DFT results

Calculations on the reaction CH2CHC(C)O* + O* → CHCHC(C)O* + OH* on Ru(10-15) with rev-vdW-DF2 (remark: not checked against measurements) yield a reaction energy E$_{rxn}$, non-interacting separate adsorbates of 0.47 eV. With rev-vdW-DF2, we obtain for the reaction COH* → CO* + H* on Mo(321) (remark: not checked against measurements) a reaction energy E$_{rxn}$, non-interacting separate adsorbates of -1.18 eV.